rhombohedral ScCaS2 in R-3m, no. 166, neutral Ca monovacancy, 28-atom supercell, referenced to the pure elements by hybrid DFT (HSE06) (remark: doubtful: it includes the strain energy of another functional's geometry) => defect formation energy 1.17 eV
rhombohedral Zn5Cd2BeTe8 in R3m, no. 160, neutral Zn monovacancy (site 3 of 5), 48-atom supercell, referenced to the pure elements by r²SCAN+rVV10 => defect formation energy 2.46 eV
rhombohedral WTaS4 in R3m, no. 160, neutral Ta-on-W antisite defect, 24-atom supercell, referenced to the pure elements by rVV10 => defect formation energy -0.82 eV
EuSeO3Cl in Pnma, neutral Se-on-Cl antisite, 24-atom cell, from the pure elements by DFT (PBEsol) => defect formation energy 2.64 eV